First-principles data

Crystal, Space group, Case, Method, Remark, Result
4H-SiC, -, "substitutional Mg on the Si site (Mg_Si), 4H polytype, quasicubic silicon site, -2 charge state", PBEsol (partly with r2SCAN force constants) + T-matrix, not checked against measurements; the defect's scattering is probably a little low; a charged defect's resonance can depend on the cell's size, "lowest resonant phonon-scattering frequency (sharp or broad, from the scattering phase shifts) 7.5 THz"
polar orthorhombic HfO₂, Pca2₁, "substitutional Sc on the Hf site (Sc_Hf), total magnetic moment 1 μB for q = 0 and 0 μB for q = -1", HSE06 hybrid DFT, the same atoms are lower as another defect, transition level above valence band (0/-1) 0.72 eV; transition level below conduction band (0/-1) 5.37 eV
2H-AlN, -, "B–C defect pair (B_Al–C_N), charge 0, spin 1/2, about C1 symmetry, nucleus: N with 4 Al at 1.89 to 1.91 Å, 3.03 Å from the atom with the most spin", HSE06 hybrid DFT, -, net p spin on the atom (in its PAW sphere) 0.036 electrons
aqueous cleavage of the Si-O bond of Si(CH₂CH₂CF₃)(OH)₂-OSiH₃ (a cluster model of a low-k film or a silane's monolayer) by water (helped by H₃PO₄), -, "1 M etchant, 3 more waters treated explicitly, associative channel, distinct from the lowest-lying path found", PBE0-D3(BJ)/SMD//B3LYP-D4, this method missed its lab check, Gibbs energy barrier at 25 °C (largest rise from the reactants or any minimum reached first) 96.8 kJ/mol
Si3H8 adsorbed on Co/Si-terminated CoSi(100) precovered with 1.3 iPr-amd per nm², -, "1.56 nm² cell, iPr-amd: N,N'-diisopropylacetamidinate", rev-vdW-DF2, this method missed its lab check on clean surfaces; an adsorbate has partly split; an adsorbed state may be short-lived; it may split as it lands; the clean surface's cell may differ in width, change in adsorption energy from the clean surface (positive if weaker) 0.28 eV
Ti, P6₃/mmc, "Cl interstitial (Clᵢ), lowest-energy site, Cl coordinated by 6 Ti", r2SCAN meta-GGA, -, shortest Cl-Ti distance 2.29 Å; distance of Cl from the nearest ideal Ti site 2.05 Å
ordered Hf₀.₅Zr₀.₅O₂, Pc, "La–Y defect pair (La_Hf–Y_Hf), chemically ordered alloy, most stable configuration at every charge state", DD-r2SCAN, the pair may not be bound; its two charges lie on unlike sites or axes; not checked against measurements, transition level above valence band (0/-2) 1.47 eV; pressure coefficient of the transition level's height above the valence band (0/-2) 9 meV/GPa; pressure coefficient of the transition level's depth below the conduction band (0/-2) 4 meV/GPa
beta-Si₃N₄, -, "Al–C defect pair (Al_Si–C_Si), total magnetic moment 2 μB for q = +1 and 1 μB for q = 0", HSE06 + one-dimensional multiphonon theory, "the same atoms are lower as another defect; such values missed their lab check badly, and real capture can be far faster", direct multiphonon capture cross-section at 300 K (hole capture at charge 0) 2.2e-17 cm²; direct multiphonon capture cross-section at 150 K (hole capture at charge 0) 7.4e-18 cm²; direct multiphonon capture cross-section at 450 K (hole capture at charge 0) 4.6e-17 cm²; direct multiphonon capture coefficient at 300 K (hole capture at charge 0) 2.5e-10 cm³/s; activation energy of the capture cross-section near 300 K (hole capture at charge 0) 0.05 eV